Calculated properties

| Crystal | System | Method | Remark | Result |
|---|---|---|---|---|
| Sc-doped tetragonal (P42/nmc) ZrO$_2$ with Sc on 12.5% of cation sites and compensating vacancies on 3.12% of O sites | in-plane cell vectors of the polar phase's (001) plane scaled by 0% biaxial strain, own orientation of lowest energy, one special quasi-random Zr$_{28}$Sc$_4$O$_{62}$ cell | r²SCAN+rVV10 | - | mean Born effective charge of Sc 3.95 e; mean Born effective charge of Zr 5.36 e; mean Born effective charge of O -2.68 e |
| tetragonal (P42/nmc) HfO2 with Sc on 12.5% of the cation sites and Mo on 6.25% of the cation sites | stress-free, one quasi-random Hf26Sc4Mo2O64 cell | r²SCAN+rVV10 | the tetragonal cell is distorted, and is tetragonal only on average | mean Born effective charge of Sc 4.04 e; mean Born effective charge of Hf 5.31 e; mean Born effective charge of Mo 6.12 e; mean Born effective charge of O -2.60 e |